Calculated properties

| Formula | Symmetry | System | Method | Remark | Result | experiment |
|---|---|---|---|---|---|---|
| ScFeSi | P4/nmm, No. 129 | - | LDA | - | N(E) within ~0.4 eV of E_F 0.806 states/eV per atom | - |
| CoSn8 | P-62m, No. 189 | - | PET-OMat-S (machine-learned potential) | without LO-TO splitting | top zone-centre optical mode 181 cm⁻¹ | - |
| CoTeO3 | Pnma, No. 62 | - | PBEsol+DMFT | not the ground state | largest local d moment surviving at long times in the paramagnet 2.879 Bohr magnetons; max. d-shell μ_inst 2.902 Bohr magnetons | - |
| Bi6O3GeS5 | Cm, No. 8 | close pair | r²SCAN+rVV10 | - | calculated energy gap between occupied and unoccupied states 0.175 eV | - |
| Mg3Ga | Pm-3m, No. 221 | (111) facet, 12.5 Å film | PBEsol | - | work function Φ 3.79 eV | - |
| Fe2Co4SiGe3 | Pmm2 | - | r2SCAN | doubtful: it includes the strain energy of another functional's geometry | E_form -0.11 eV per atom | - |
| corundum-type In2S3 | - | (10-10) facet, 7.6 Å film | sX-LDA | - | E_vac − E_CBM 4.92 eV | - |
| Ca2CoC2N2 | Ibam | - | LDA | - | N(E) within ~0.4 eV of E_F 0.292 states/eV per atom | - |
| ordered Cd0.25Zn0.75O | P2_1, No. 4 | neutral missing oxygen atom (v_{O}) (site 3 of 4), 32-atom cell, from the pure elements | r2SCAN | - | ΔE_f 2.99 eV | - |
| stannite Cu2HgSiTe4 | - | gallium substitutional on copper (Ga_{Cu}), 1 in 8 | r²SCAN+rVV10 | doubtful | substitution energy 1.29 eV | - |
| Hf4MoPd | P4/mmm | - | HSE06 | doubtful: it includes the strain energy of another functional's geometry | E_form -0.19 eV per atom | - |
| NiCu3 | I4/mmm, No. 139 | - | r²SCAN+rVV10 | - | N(E) within ~0.2 eV of E_F 0.345 states/eV per atom | - |
| 3R-AgInO2 | - | antimony substitutional on silver (Sb_{Ag}), 1 in 7 | HSE06 | - | calculated maximum gap around the Fermi energy 0.810 eV; calculated energy gap between occupied and unoccupied states 0.703 eV; total spin magnetic moment of the cell 2 Bohr magnetons | undoped AgInO2 (R-3m): band gap 2.0 eV |
| Ra2MgF6 | I4/mmm, No. 139 | (100) facet, 4.1 Å film | PBEsol | - | E_vac − E_CBM 1.73 eV | - |
| stannite-type Cu2CdSnTe4 | - | - | r²SCANh | - | calculated energy gap between occupied and unoccupied states 0.680 eV | - |
| BaAuZn2Ge | I4mm, No. 107 | indium substitutional on gold (In_{Au}), 1 in 5 | BEEF-vdW | - | substitution energy 0.62 eV | - |
| Ba2Ga3Ge | P6/mmm | - | vdW-DF-C09 | - | N(E) within ~0.4 eV of E_F 0.473 states/eV per atom | - |
| NbCr2Pd9 | P4/mmm, No. 123 | neutral missing palladium atom (v_{Pd}) (site 3 of 4), 48-atom cell | r2SCAN | - | N(E) within ~0.4 eV of E_F 0.791 states/eV per atom; near-E_F spin polarization 46.39 %; total spin magnetic moment of the cell 26.87 Bohr magnetons; largest local spin magnetic moment μ_spin 3.537 Bohr magnetons | - |
| Ge7Si5 | Pm, No. 6 | neutral missing silicon atom (v_{Si}) (site 4 of 5), 24-atom cell, Ge-rich | PET-MAD-S 1.6 (machine-learned potential) | - | ΔE_f 2.80 eV | - |
| CsReF6 | R-3, No. 148 | (11-20) facet, 8.0 Å film | r2SCAN | - | magnetic moment per atom 0.25 Bohr magnetons per atom | - |
| CaRuGa2 | R-3m, No. 166 | silver substitutional on ruthenium (Ag_{Ru}), 1 in 8 | HSE06 | - | N(E) within ~0.4 eV of E_F 0.347 states/eV per atom | - |
| Rh2Cu5 | C2/c, No. 15 | (001) facet, 10.0 Å film | mBEEF | - | calculated energy gap 0.00 eV | - |
| PtSn2 | P2_1/c, No. 14 | - | PBEsol | - | N(E) within ~0.4 eV of E_F 0.407 states/eV per atom | - |
| RbInP | C2/m, No. 12 | (010) facet, 8.3 Å film | optB88-vdW | - | calculated lowest direct band-gap energy E_dir 0.727 eV | - |
| SrScCuTe3 | Cmcm, No. 63 | - | r2SCAN | - | E_form -1.31 eV per atom | - |
| LuHOSe | P2_1/m, No. 11 | (100) facet, 10.1 Å film | optPBE-vdW | - | valence band maximum below the vacuum level 5.36 eV | - |
| Cd6HgS4Se3 | R3m, No. 160 | - | r2SCAN | - | lattice parameter along the a axis 4.238 Å; lattice constant c 72.70 Å | - |
| FePtPdNi | R3m | - | PBEsol | - | K_0 222 GPa | - |
| SrAsP2 | P-1, No. 2 | - | OFR2 | - | E_form -0.68 eV per atom | - |
| Ti2Nb2C3N | R-3m, No. 166 | (11-20) facet, 6.2 Å film | r2SCAN | - | N(E) within ~0.2 eV of E_F 0.456 states/eV per atom | - |
| MgLaPd4In2 | R-3m, No. 166 | (11-20) facet, 9.1 Å film | r2SCAN | - | calculated energy gap 0.00 eV | - |
| LaAl2Si2 | P-3m1, No. 164 | neutral aluminum on the silicon site (Al_{Si}), 45-atom cell, from the pure elements | HSE06 | doubtful: it includes the strain energy of another functional's geometry | ΔE_f 0.79 eV | - |